First-principles data

Crystal & Space group & System & Method & Remark & Mean transverse normal strain [%] \\
\hline
layered CrLiO2 & - & +0.8% uniaxial deformation along [0001] & GGA-PBEsol & not the ground state & -0.109 \\
In3N2Sb & P31m & +1% uniaxial strain along [0001] & r²SCAN & - & -0.298 \\
Mg3O8V2Zn & No. 166 & -2.4% uniaxial deformation along [0001] & r²SCAN & - & 0.692 \\
BGaIn3Sb5 & No. 160 & -1% uniaxial deformation along [0001] & r²SCAN & - & 0.253 \\
BiO6Sr3 & No. 148 & +0.5% uniaxial deformation along [0001] & r²SCAN & - & -0.098 \\
ZrTaS2Te2 & P3m1 & -3.6% uniaxial strain along [1-100] & r2SCAN+D3(BJ) & - & 0.822 \\
Ag3Cu3La2Sr & No. 189 & -0.8% uniaxial deformation along [11-20] & r²SCAN & - & 0.353 \\
Au8In & No. 139 & -1.5% uniaxial deformation along [110] & r²SCAN & - & 0.733 \\
chalcopyrite MgP2Si & No. 122 & -4.5% uniaxial deformation along [110] & HSE & - & 1.573 \\
famatinite-type As4GaIn3 & - & +1.5% uniaxial deformation along [001] & r²SCAN & - & -0.503 \\
stannite Cu2ZnGeSe4 & I-42m & +1% uniaxial strain along [110] & r²SCAN & - & -0.301 \\
Ga3Np & No. 123 & +1.5% uniaxial deformation along [110] & GGA-PBEsol & not the ground state & -0.358 \\
BrCs2F6Fe & No. 139 & -1.2% uniaxial deformation along [110] & r²SCAN & - & 0.195 \\
AgF7In2 & No. 166 & -0.75% uniaxial deformation along [0001] & HSE & - & 0.182 \\
BaCd2Ge2Li2 & No. 166 & +1% uniaxial deformation along [1-100] & GGA-PBEsol & - & -0.252 \\
4H-Ag & P63/mmc & -2% uniaxial strain along [11-20] & r²SCAN & - & 0.689 \\
MnNi6Zn & No. 187 & -2.4% uniaxial deformation along [1-100] & r²SCAN & - & 0.761 \\
CdO2Zn & No. 156 & +0.5% uniaxial deformation along [1-100] & r²SCAN & - & -0.182 \\
FeGe3Ir4Sr2 & No. 115 & +0.75% uniaxial deformation along [110] & GGA-PBEsol & - & -0.241 \\
C4H5NO4Se & No. 2 & +2.4% uniaxial deformation along [010] & rVV10 & doubtful: a label or description may not fit the structure that was computed & -1.037 \\
NbSe5Te3W3 & No. 156 & -1.5% uniaxial deformation along [0001] & r2SCAN+rVV10 & - & 0.100 \\
Ge3SnSe2Te2 & P4mm & +0.8% uniaxial strain along [110] & HSE & - & -0.030 \\
Mg2O4Si & No. 164 & -2.25% uniaxial deformation along [1-100] & r²SCAN & - & 0.593 \\
Zr2N2Te & P-3m1 & +1.5% uniaxial strain along [11-20] & r²SCAN & - & -0.457 \\
AsB2Bi & No. 160 & +1% uniaxial deformation along [11-20] & r²SCAN & - & -0.148 \\
2H-S2Ta & - & -1.2% uniaxial deformation along [1-100] & r2SCAN+D3(BJ) & - & 0.262 \\
Mo3W4 & No. 139 & +1% uniaxial deformation along [110] & r²SCAN & - & -0.286 \\
Ge4Sb2S7 & R-3m & -3% uniaxial strain along [1-100] & r2SCAN+rVV10 & - & 0.846 \\
Pd6SbY & No. 123 & -2.4% uniaxial deformation along [001] & r²SCAN & - & 0.971 \\
Ni5LiP & P4/mmm & +3% uniaxial strain along [110] & r²SCAN & - & -0.967 \\
D019 Ir3Mo & - & +3% uniaxial deformation along [1-100] & r²SCAN & - & -0.687 \\
Ba3FeO9Sn2 & No. 164 & +1.6% uniaxial deformation along [11-20] & r²SCAN & - & -0.393 \\